At the DFT (LDA) level, MnBiInTe4 (R3m) (remark: doubtful: it includes the strain energy of another functional's geometry) shows a ΔH_f of -0.15 eV/atom.
According to GLLB-SC, ordered Mg0.5Zn0.5Se (R3m) has a m_e* of 0.16 m_0.
According to r2SCAN+D4, ordered In0.6Ga0.4P0.4As0.6 (R3m) (remark: doubtful: it includes the strain energy of another functional's geometry) has a ΔH_f of -0.36 eV/atom.
According to DFT-PBE, neutral Ti(Al) in TiNi6Al (P4/mmm) (32-atom cell) has a mean outward relaxation of the nearest neighbours around the defect of 0.006 Å and a largest displacement of a host atom of 0.012 Å.
According to DFT-r2SCAN, a neutral Mg vacancy (4-fold site) in Mg2Sn3O8 (P63mc) (26-atom cell, from the pure elements) has an E_form of 9.10 eV.
At the DFT-PBEsol level, Zr substituting for Ta (site 1 of 2) in LaYTa2O8 (P2) (1 in 4) shows a cell spin magnetic moment of 0.944 Bohr magnetons and a maximum local spin moment of 0.106 Bohr magnetons.
According to optB86b-vdW, a sheet of WSSe (Pm) (3 layers) (remark: doubtful) has an electron affinity (EA) of 3.54 eV.
At the DFT-PBE level, Hf(W) in tungsten (1 in 32) (remark: doubtful: it includes the strain energy of another functional's geometry) shows a substitutional energy of -0.15 eV.